First-principles data

ZrRu2Ge2 [I4/mmm] by PET-OMAD-S (machine-learned potential) -> bulk modulus K 172 GPa
Y2AuMg [Fm-3m] by DFT (r2SCAN) -> calculated band gap E_g 0.00 eV
TiCoSi [Pnma] by hybrid DFT (HSE06) -> average volume per atom 12.6 Å³/atom
Ir3NiAu [P2/c], (2,2) superlattice by DFT (r2SCAN) -> average volume per atom 14.3 Å³/atom